{"formula": "non-crystalline Al2O3 with 7.2 surface OH groups per square nanometer", "case": "reaction O-H* + MoO2Cl2 → O-MoO2Cl* + HCl at a full inhibitor layer of butylsilane (bound by SiH3(nBu) + H* → SiC4H11* + H2; 2.7 per nm²), surface cell area 1.11 nm², p = 10 Pa", "xc": "transition-state theory on ωB97M-V//r2SCAN+rVV10", "remark": "not checked against measurements; one patch of a glass that a learned potential made; the slab has a lower form; with estimated vibrations", "Arrhenius activation energy of the reaction from the adsorbed state (400 °C) [eV]": 0.46, "log10 of the rate constant of the reaction from the adsorbed state in s⁻¹ (400 °C)": 9.8, "log10 of the reverse rate constant in s⁻¹ (400 °C)": 9.7, "Arrhenius activation energy of desorption of the gaseous product (400 °C) [eV]": 0.44, "log10 of the rate constant of desorption of the gaseous product in s⁻¹ (400 °C)": 12.7, "log10 of the reaction probability per collision (400 °C)": -2.2}
{"formula": "(101) surface of α-cristobalite SiO2 with 4.9 single Si-OH groups per nm²", "case": "reaction Mo(CO)6 → Mo(CO)5* + CO, surface cell area 1.63 nm², p = 10 Pa", "xc": "transition-state theory on rev-vdW-DF2//r2SCAN+rVV10", "remark": "this method missed its lab check on sticking probabilities", "Arrhenius activation energy of the reaction from the adsorbed state (250 °C) [eV]": 1.32, "log10 of the rate constant of the reaction from the adsorbed state in s⁻¹ (250 °C)": 0.3, "log10 of the reverse rate constant in s⁻¹ (250 °C)": 6.7, "log10 of the reaction probability per collision (250 °C)": -13.3}
{"formula": "amorphous WO3 with 4.1 OH per nm² (a model of tungsten's native oxide), carrying the product of O-H* + Ru(dmbd)(CO)3 → O-Ru(CO)3(dmbd·H)*", "case": "reaction Ru(CO)3(dmbd·H)* + H2 → Ru(CO)2(dmbd·H)(H2)* + CO, surface cell area 1.46 nm², p = 10 Pa", "xc": "transition-state theory on optB88-vdW//r2SCAN+rVV10", "remark": "not checked against measurements; one patch of a glass that a learned potential made; the ligand could probably leave far faster unaided; the saddle may be that of another motion; with estimated vibrations", "Arrhenius activation energy of the reaction from the adsorbed state (250 °C) [eV]": 1.32, "log10 of the rate constant of the reaction from the adsorbed state in s⁻¹ (250 °C)": 1.7, "log10 of the reverse rate constant in s⁻¹ (250 °C)": 10.2, "log10 of the reaction probability per collision (250 °C)": -10.8}
{"formula": "bare Ru(0001)", "case": "reaction Hf(NMe2)4 → C8H23HfN4* + H* (by C-H scission; Hf(NMe2)4 = tetrakis(dimethylamido)hafnium) at a full inhibitor layer of 1-hexene (bound by BuCHCH2 → C6H11* + ½ H2; 4.4 per nm²), 1.57 nm² cell, gas at 10 Pa", "xc": "transition-state theory on r2SCAN+rVV10", "remark": "not checked against measurements; the inhibitors move aside, over an unknown barrier; with estimated vibrations", "Arrhenius activation energy of the reaction from the adsorbed state (250 °C) [eV]": 2.22, "log10 of the prefactor of the reaction from the adsorbed state in s⁻¹ (250 °C)": 8.6, "log10 of the rate constant of the reaction from the adsorbed state in s⁻¹ (250 °C)": -12.7, "log10 of the reverse rate constant in s⁻¹ (250 °C)": 5.2, "log10 of the reaction probability per collision (250 °C)": -25.9}
{"formula": "a-Si3N4 with an areal density of 4.3 per nm² for NH2 and 4.3 per nm² for NH", "case": "reaction C8H18O3P* + H2O → OctPO3H2 + OH* at a full inhibitor layer of octylphosphonic acid (bound by OctPO3H2 + NH2* → PC8H18O3* + NH3; 4.3 per nm²), surface cell area 1.16 nm², p = 10 Pa", "xc": "transition-state theory on optB88-vdW//r2SCAN+rVV10", "remark": "r2SCAN+rVV10 missed its lab check on layers' densities and losses; its edge-sharing tetrahedra may be unusually reactive; one patch of a glass that a learned potential made; the slab has a lower form", "Arrhenius activation energy of the reaction from the adsorbed state (250 °C) [eV]": 1.03, "log10 of the rate constant of the reaction from the adsorbed state in s⁻¹ (250 °C)": 3.4, "log10 of the reverse rate constant in s⁻¹ (250 °C)": 3.9, "Arrhenius activation energy of desorption of the gaseous product (250 °C) [eV]": 2.30, "log10 of the rate constant of desorption of the gaseous product in s⁻¹ (250 °C)": -0.2, "log10 of the reaction probability per collision (250 °C)": -17.3}
{"formula": "Si(100)-(2×1) with one Si–NH2 and one Si–H per dimer and all Si–NH2 sites along the same edge of the row", "case": "reaction [C4H9S]* + HfCl4 → Cl* + [C4H9S]HfCl3 at a full inhibitor layer of butanethiol (bound by BuSH + NH2* → C4H9S* + NH3; 3.4 per nm²), surface cell area 1.18 nm², p = 10 Pa", "xc": "transition-state theory on ωB97M-V//r2SCAN+rVV10", "remark": "not checked against measurements; an unconfirmed saddle; with estimated vibrations", "Arrhenius activation energy of the reaction from the adsorbed state (250 °C) [eV]": 1.44, "log10 of the rate constant of the reaction from the adsorbed state in s⁻¹ (250 °C)": -0.8, "log10 of the reverse rate constant in s⁻¹ (250 °C)": 6.8, "log10 of the reaction probability per collision (250 °C)": -8.7}
{"formula": "non-crystalline HfO2 with 6.7 surface OH groups per square nanometer", "case": "reaction O-H* + SiCl4 → O-SiCl3* + HCl, surface cell area 1.19 nm², p = 10 Pa", "xc": "transition-state theory on ωB97M-V//r2SCAN+rVV10", "remark": "r2SCAN+rVV10 missed its lab check on sticking probabilities; a lower path may exist; an adduct forms first, over the path's highest saddle; one patch of a glass that a learned potential made; the saddle may be that of another motion", "Arrhenius activation energy of the reaction from the adsorbed state (250 °C) [eV]": 0.80, "log10 of the rate constant of the reaction from the adsorbed state in s⁻¹ (250 °C)": 6.5, "log10 of the reverse rate constant in s⁻¹ (250 °C)": 6.0, "log10 of the reaction probability per collision (250 °C)": -2.6}
{"formula": "rutile SnO2(110) with 4.7 nm⁻² terminal OH and 4.7 nm⁻² bridging OH", "case": "reaction O-H* + HfCl4 → O-HfCl3* + HCl at a full inhibitor layer of (dimethylamino)trimethylsilane (bound by SiMe3(NMe2) + H* → SiC3H9* + C2H7N; 2.3 per nm²), less one molecule per cell,, surface cell area 1.29 nm², p = 10 Pa", "xc": "transition-state theory on HSE06-D3(BJ)//r2SCAN+rVV10", "remark": "not checked against measurements; an unconfirmed saddle; sensitive to the slab's thickness; with estimated vibrations", "Arrhenius activation energy of the reaction from the adsorbed state (250 °C) [eV]": 0.82, "log10 of the rate constant of the reaction from the adsorbed state in s⁻¹ (250 °C)": 5.2, "log10 of the reverse rate constant in s⁻¹ (250 °C)": 10.8, "log10 of the reaction probability per collision (250 °C)": 0.0}